Formula & Symmetry & Method & Result \\
\hline
AgHg(CO3)2 & C2/c & r²SCAN & n(Ag 4d) per atom summed over filled states 9.5; occupied Ag 4d band centre relative to the VBM -2.55 eV; n(Hg 5d) per atom summed over filled states 9.9; occupied Hg 5d band centre relative to the VBM -5.08 eV; n(C 2p) per atom summed over filled states 1.4; occupied C 2p band centre relative to the VBM -6.62 eV \\
monoclinic C12H4Cl4S4 & P21/c, monoclinic & r²SCAN+rVV10 & n(C 2p) per atom summed over filled states 3.0; n(H 1s) per atom summed over filled states 0.7; occupied H 1s band centre relative to the VBM -6.16 eV; n(S 3p) per atom summed over filled states 4.1; occupied S 3p band centre relative to the VBM -3.10 eV; n(Cl 3p) per atom summed over filled states 5.1 \\
orthorhombic Ni5BaSb3 & Cmcm, orthorhombic & r²SCAN & n(Sb 5p) per atom summed over filled states 3.9; E_F-referenced center of mass of the occupied Sb 5p partial DOS -3.92 eV \\
FeCo14Zn & Amm2 & r²SCAN & n(Fe 3d) per atom summed over filled states 6.7; E_F-referenced center of mass of the occupied Fe 3d partial DOS -3.17 eV; n(Co 3d) per atom summed over filled states 7.8; E_F-referenced center of mass of the occupied Co 3d partial DOS -2.77 eV; n(Zn 3d) per atom summed over filled states 9.9; E_F-referenced center of mass of the occupied Zn 3d partial DOS -7.82 eV \\
tetragonal ZnAgSrSi2 & I-4m2, tetragonal & r²SCAN & n(Ag 4d) per atom summed over filled states 9.8; E_F-referenced center of mass of the occupied Ag 4d partial DOS -5.56 eV; n(Zn 3d) per atom summed over filled states 10; E_F-referenced center of mass of the occupied Zn 3d partial DOS -7.69 eV; n(Si 3p) per atom summed over filled states 3.7; E_F-referenced center of mass of the occupied Si 3p partial DOS -3.01 eV \\
CoRh4Zn2Ge & P4/mmm & r²SCAN & n(Co 3d) per atom summed over filled states 7.5; E_F-referenced center of mass of the occupied Co 3d partial DOS -3.09 eV; n(Rh 4d) per atom summed over filled states 8.6; E_F-referenced center of mass of the occupied Rh 4d partial DOS -2.69 eV; n(Zn 3d) per atom summed over filled states 10; E_F-referenced center of mass of the occupied Zn 3d partial DOS -7.29 eV \\
K3Rh(C2O4)2Cl2·4H2O & C2/m & r²SCAN & n(K 3p) per atom summed over filled states 6.0; occupied K 3p band centre relative to the VBM -11.66 eV; n(Rh 4d) per atom summed over filled states 7.4; occupied Rh 4d band centre relative to the VBM -1.69 eV; n(H 1s) per atom summed over filled states 0.4; occupied H 1s band centre relative to the VBM -7.31 eV \\
Y4ScIn & P21/m & r²SCAN & n(In 5p) per atom summed over filled states 2.6; E_F-referenced center of mass of the occupied In 5p partial DOS -1.67 eV \\
Ta2Fe & I4/mmm & r²SCAN & n(Ta 5d) per atom summed over filled states 4.0; E_F-referenced center of mass of the occupied Ta 5d partial DOS -2.53 eV; n(Fe 3d) per atom summed over filled states 6.8; E_F-referenced center of mass of the occupied Fe 3d partial DOS -2.27 eV \\
monoclinic V3Sb4 & C2/m, monoclinic & r²SCAN & n(V 3d) per atom summed over filled states 4.0; E_F-referenced center of mass of the occupied V 3d partial DOS -1.81 eV; n(Sb 5s) per atom summed over filled states 1.7; E_F-referenced center of mass of the occupied Sb 5s partial DOS -9.93 eV; n(Sb 5p) per atom summed over filled states 3.5; E_F-referenced center of mass of the occupied Sb 5p partial DOS -3.55 eV \\
tetragonal In5AgSr & P4/mmm, tetragonal & r²SCAN & n(Ag 4d) per atom summed over filled states 9.7; E_F-referenced center of mass of the occupied Ag 4d partial DOS -5.60 eV; n(In 5s) per atom summed over filled states 1.3; E_F-referenced center of mass of the occupied In 5s partial DOS -5.22 eV; n(In 5p) per atom summed over filled states 2.1; E_F-referenced center of mass of the occupied In 5p partial DOS -2.82 eV \\
tetragonal Cd2SbAt & I-42d, tetragonal & r²SCAN+rVV10 & n(At 6p) per atom summed over filled states 5.6; occupied At 6p band centre relative to the VBM -2.66 eV \\